Task: estimate the r²SCAN result for tetragonal strontium chromate(VI) (SrCrO4) (I41/amd).
Answer: ΔHf -2.54 eV per atom
In experiments on SrCrO4 (monoclinic, P21/c), the formation enthalpy is -1435 kJ/mol.

Task: estimate the r²SCAN+U result for trigonal PuInCdCl6 (P-31c).
Answer: ΔHf -1.73 eV per atom